{"compound": "Mn2Ge", "space_group": "P63/mmc", "method": "PBEsol", "remark": "without LO-TO splitting", "maximum zone-center phonon frequency (no LO-TO splitting) [cm⁻¹]": 306}